Formula & Symmetry & System & Functional & Remark & Result & experimental value \\
\hline
ZnNiGaAl & P4mm & - & LDA & - & atomic volume 13 Å3/atom & - \\
In4GaAs4Sb & #119 & +1.5% biaxial strain in the (001) plane, other dimensions held & PBE0 & - & theoretical minimum direct band gap 0.434 eV & - \\
GaP (gallium phosphide) & #136 & - & PET-OMAD-S (machine-learned potential) & - & VRH shear modulus G 34.80 GPa; isotropic Young's modulus in the Voigt–Reuss–Hill (VRH) scheme 90.17 GPa; energy difference ΔE with respect to the zincblende phase 81.50 meV per atom; VRH Poisson's ratio 0.296; hardness (Vickers, empirical estimate) 5.255 GPa; vL (polycrystal) 5.511 km/s & GaP (F-43m): shear modulus = 56 GPa (polycrystal, 298 K), Young's modulus = 140 GPa, longitudinal speed of sound = 6.32 km/s (298 K); GaP (zincblende, F-43m): Poisson's ratio = 0.307, Knoop hardness = 964 kgf/mm², or 9.45 GPa \\
HfSnS2Se2 & #8 & - & GAM & doubtful: the gap is so narrow that the bands may be crossed or inverted & theoretical band gap Eg 0.0 eV & - \\